Calculated properties

Within DFT (r2SCAN), TiMo2Nb3C3 [#146] is found to have a formation energy from the elements of -0.51 eV atom⁻¹. Within optB88-vdW, Ge3C [#156] is found to have a formation energy from the elements of 0.58 eV atom⁻¹. SrCuSn2Si [#107] was studied in DFT (PBEsol), where its formation energy from the elements equals -0.34 eV atom⁻¹. Within DFT (PBEsol), RbNbS3 [Amm2] is found to have a formation energy from the elements of -1.03 eV atom⁻¹.